Compound; Symmetry; Method; Formation energy [eV atom⁻¹]
HfTe4; P2_1/m, #11; DFT-HSE06; -0.62
Ba6ZrO8; Fm-3m; r²SCAN+rVV10; -3.05
InCd2Pd5; I4/mmm, #139; r²SCAN+rVV10; -0.48
Pt3CdO6; Cmmm, #65; DFT-HSE06; -0.70
BaSr3Ti4O12; I4mm; r²SCANh; -3.46
MnMgF5; P-1, #2; r²SCAN+U; -3.20
InMgAgSe3; Cm, #8; r²SCAN+rVV10; -0.80
Pt4AcCa; F-43m, #216; DFT-r2SCAN; -1.07